revPBE run on rutile WO2 (P42/mnm), (100) surface, 10.0 Å film finished: vacuum work function = 5.64 eV [experiment: WO2 (P21/c): work function = 4.95 eV]
GGA-PBEsol run on ScAlSTe2, sheet finished: vacuum work function = 4.92 eV
GGA-PBE run on ZrIr3, (111) film, about 9 Å thick finished: vacuum work function = 4.73 eV
AM05 run on intermetallic Li₂AuGa (F4̄3m, cubic), (110)-oriented surface, 4.4 Å slab finished: vacuum work function = 2.86 eV
GGA-PBE run on intermetallic NbMn, (010) surface slab, t_film ≈ 11 Å, surface ∥ parent {110}_cubic, outermost Mn → Fe finished: vacuum work function = 4.24 eV
GGA-PBEsol run on delta-Al₃Ni₂, (0001)-oriented surface, 9.7 Å slab finished: vacuum work function = 4.08 eV
GGA-PBE run on Bi₂O₂S (I4/mmm, tetragonal), (100)-oriented surface, 5.7 Å slab finished: vacuum work function = 4.25 eV
r²SCAN run on GeSSe (P3m1, trigonal), 2D slab, 4-layer stack (remark: doubtful) finished: vacuum work function = 5.50 eV
r²SCAN run on ZrNiAl (P-62m), (10-10) surface, 6.0 Å film finished: vacuum work function = 3.63 eV
GGA-PBEsol run on TiMoN₂ (titanium molybdenum nitride) (P3̄m1, trigonal), (101̄0)-oriented surface, 4.9 Å slab finished: vacuum work function = 4.40 eV
GGA-PBEsol run on PtGe₂ (platinum germanide), (010) surface slab, around 12 Å in thickness finished: vacuum work function = 4.62 eV
PBE+D3(BJ) run on ordered CuS₀.₅Te₀.₅ (P4mm, tetragonal), 2D slab, 1-layer (remark: doubtful) finished: vacuum work function = 6.12 eV